## rhombohedral silver iodide AgI3 (R-3m, no. 166)
optB88-vdW results
cell volume per atom: 39.7 Å³ per atom

## orthorhombic lutetium germanide LuGe3 (Cmcm, no. 63)
r2SCAN results
Debye characteristic temperature from elastic data: 331.8 K

## orthorhombic barium yttrium bismuth oxide Ba4YBiO8 (Cmmm, no. 65)
SevenNet-0 (machine-learned potential) results
remark: without LO-TO splitting
ω_max(Γ): 635 1/cm

## kyanite (Al2SiO5) (P-1), +3% uniaxial strain along [010]
M05 results
calculated band gap: 8.96 eV
lab value: unstrained Al2SiO5 (kyanite, P-1): band gap = 9.4 eV (300 K, normal-incidence specular reflectance)

## alpha-Ti2O3, -1.5% uniaxial strain along [1-100]
SOGGA11 results
DOS within ~0.2 eV of EF: 0.586 states/eV per atom

## monoclinic AlSiGe2C3N (Pm, no. 6)
r2SCAN+D3(BJ)-ATM results
electron effective mass m*: 0.36 mₑ

## C14H8S2 (P21/c), at 4 GPa
GW (G0W0@PBEsol) results
calculated band gap: 3.43 eV

## monoclinic lead bismuth niobium oxide Pb2BiNbO6 (C2/m, no. 12)
SevenNet-0 (machine-learned potential) results
remark: without LO-TO splitting
ω_max(Γ): 663 1/cm